DFT results

Crystal & Space group & Theory & Calculated bandgap [eV] \\
\hline
Ta2CN & #164 & HSEsol+SOC & 0.0 \\